First-principles data

crystal & space group & method & elastic constant C13 [GPa] & elastic constant C33 [GPa] & elastic constant C44 [GPa] & Poisson's ratio (Hill average) & longitudinal speed of sound in a polycrystal [km/s] & transverse speed of sound in a polycrystal [km/s] \\
\hline
ordered In$_{2}$CS$_{0.5}$Se$_{0.5}$ & I-4, no. 82 & SOGGA & 70.15 & 109.1 & 51.01 & 0.315 & 4.733 & 2.461 \\